Simulation summary

When a Zn atom (bonded to 4 O; 3.30 Å from the defect) at an O vacancy holding one H (charge -1; as H on metal; the missing O was bonded to 1 Ga and 3 Zn; nearest metals Ga at 1.7 Å, Zn at 1.8 Å, Zn at 2.1 Å, Ga at 3.7 Å and In at 3.7 Å) in reduced-density amorphous InGaZnO4 (ρ = 4.75 g cm⁻³) is calculated with DFT (r2SCAN) (remark: such values missed their lab check; a learned potential made the glass; it may ionize in a larger cell; metals trap two of the electrons, and in HSE06 such forms are almost never as stable as charge +1), the C_Q (e²qQ/h) of ⁶⁷Zn is 26.9 MHz and the EFG asymmetry parameter η is 0.17.
We ran DFT (r2SCAN) on an In atom (bonded to 7 O; to 5 O without the defect; 3.86 Å from the defect) at interstitial H (charge -1; as H on metal; nearest metals In at 1.8 Å, In at 2.0 Å, Ga at 3.3 Å, Ga at 3.4 Å and Ga at 3.5 Å) in non-crystalline In-Ga oxide of metal composition In:Ga = 3:1 (remark: such values missed their lab check, which had only other elements; a learned potential made the glass; usually not the lowest form at this charge; includes a lasting rearrangement of the glass) and found that its C_Q(¹¹⁵In) is 272 MHz and its EFG asymmetry parameter η is 0.57.
When the gas-phase dissociation Pt(CO)2(NH3) → Pt(CO)2 + NH3 is calculated with CCSD(T)//ωB97X-D3(BJ) (remark: not checked against measurements), the ΔE_diss(0 K) is 0.39 eV.
We ran r2SCAN-D4//ωB97X-D3(BJ) on the gas-phase dissociative ionization e⁻ + (CH2SiH2)2 → C2H7Si2 (SMILES [CH]1[SiH2]C[SiH2]1) + H⁺ + 2 e⁻ (parent molecule: 1,3-disilacyclobutane) (remark: not checked against measurements) and found that its E_th (thermochemical, 0 K) is 17.59 eV.